Calculated properties

r²SCAN on HSE06 geometries gives Mn on Ga's site next to interstitial F in wurtzite GaN (P63mc) (charge +2, spin 1/2, about Cs symmetry, nucleus: Mn with 4 N at 1.56 to 1.90 Å, part of the defect and with the most spin) (remark: transition-metal guests' couplings missed their lab check; may be spin-contaminated; the orbital term is left out, and may be large) an isotropic hyperfine constant a of ⁵⁵Mn of -32.3 MHz and a ⁵⁵Mn anisotropic hyperfine coupling b (A∥ = a + 2b) of -92.1 MHz.